sX-LDA run on Ca4IrO6 (R-3c, #167), Zr replacing Ca (6-fold site), 1 of 16 replaced finished: theoretical largest energy gap near the Fermi level = 2.395 eV, theoretical energy of the lowest unoccupied state relative to the highest occupied state = 1.205 eV, cell spin magnetic moment = 2 Bohr magnetons, maximum atom-resolved spin moment = 0.783 Bohr magnetons